First-principles data

a freestanding anatase (I41/amd) TiO2 (001) slab with 6 cation layers (in-plane lattice relaxed, with areas as cut, bare) was studied in one-shot HSE06 on r2SCAN+rVV10 orbitals and geometries (remark: not checked against measurements; these methods wrongly put other TiO2 phases below rutile), where its ΔE vs. bulk rutile (P42/mnm) equals 163.7 meV per cation and its energy of the parent bulk crystal relative to bulk rutile (P42/mnm) equals -90.5 meV per cation.